Calculated properties

compound & symmetry & case & theory & remark & result \\
\hline
single B atom inserted into amorphous TaN & - & in one cell, at the highest saddle of the easiest endless path, with nearby atoms N 1.39, Ta 2.13, Ta 2.33, Ta 2.36 Å away & r2SCAN & a learned potential made the glass & Bader charge of B 0.07 e; rough partial volume of B 6.1 Å³; largest displacement of a host atom (one of N) 1.32 Å \\
TiAl$_{3}$ & #139 & rhodium diffusing by the vacancy mechanism, from substitutional Rh on the Al sublattice plus an Al vacancy, the most stable pair having Rh on an Ti site & r2SCAN & this method missed its lab check & activation energy of diffusion at a fixed vacancy concentration 0.93 eV \\
Nb$_{2}$N & #162 & chromium diffusing by the vacancy mechanism, substitutional on the Nb site, paired with V_Nb & RPBE on r²SCAN geometries & not checked against measurements; activation energies built on it missed their lab check & migration barrier (within the (001) plane) 2.67 eV; upper bound on the migration barrier (in all three dimensions) 3.23 eV; top of the highest hop in which the guest moves (above the lowest guest-vacancy pair) 2.67 eV \\
bilayer of WSiGeN4 (N-Ge-N-W-N-Si-N from the bottom) on MoSi2N4 in AbBcBbA CaAbAaC stacking & - & site order bottom to top, uppercase = anion, coherently strained layers & optB86b-vdW & not checked against measurements & calculated band gap 1.5 eV \\
solid V(acac)3 & - & molecular crystal, space group P21/c & r²SCAN-D4//rev-vdW-DF2 & the same calculation in rev-vdW-DF2 missed its lab check on differences between like compounds & static sublimation energy (no vibrations) 130.8 kJ/mol; sublimation enthalpy at 298 K 125.5 kJ/mol; D4 dispersion part of the static sublimation energy 78.6 kJ/mol \\
N-doped Σ9 (114)[1$\bar{1}$0] symmetric tilt grain boundary in fcc Cu & - & GB solute coverage = 0.92 atoms nm⁻² & r2SCAN & this method missed its lab check; a lower structure may exist & segregation energy from its most stable site in bulk Cu (negative if bound) (most stable site) -0.54 eV \\
BH$_{3}$* on hfac-precovered Ir(111) (1.9 hfac/nm²) & - & 1.61 nm² cell, hfac: hexafluoroacetylacetonate & rev-vdW-DF2 & this method missed its lab check on clean surfaces & adsorption energy (negative if bound) -2.71 eV \\
Co & Fm-3m & in tension along [100], other stresses relaxed & r2SCAN & past the first instability in PBEsol & true tensile stress (at 50% tensile strain) 37.0 GPa \\
pristine (100) face of TiC & - & ordered monolayer of the thiol C12H26S (R-SH → RS* + ½ H2, R = dodecyl) & rev-vdW-DF2 & this kind of calculation missed its lab check & packing density with the lowest energy per molecule (out of 3.57, 4.29 and 5.36) 3.57 molecules/nm² \\
4H-SiC & - & nearest-neighbor C$_{Si}$–Cl$_{C}$ pair, 4H polytype, charge 0, Cs symmetry, atom: the defect's C, with 3 C as neighbours & PBEsol at r²SCAN's lattice & - & single-atom (Einstein) wavenumber (stiffest axis, with all other atoms held) 788 cm-1 \\
TaAs & #109 & freestanding 1.17 nm (001) film, 8-atomic-layer asymmetric slab, ordered F adsorption on the Ta-terminated top side at 8.4 × 10¹⁴ atoms/cm², 300 K, conduction along the low-conductance in-plane <100> axis & r2SCAN & not checked against measurements; for the clean film: a lower magnetic state may have been missed; for the clean film: magnetic here, unlike the bulk, perhaps spuriously & ratio to the clean film's ballistic conductance (along the same crystal direction) 0.786 \\
dangling bond on a silicon atom with two nitrogen and one oxygen nearest neighbors, in the vicinity of the Si$_{4}$O$_{5}$N$_{2}$/Si(001) interface & - & 4.1 Å into the amorphous Si4O5N2 from interface 1, total charge 0, reaction: Si-H + HCl → Si-Cl + H2 & RPBE & one path at one site in one model; not checked against measurements & forward barrier 0.61 eV; reverse barrier 0.82 eV; reaction energy (final less initial state) -0.21 eV \\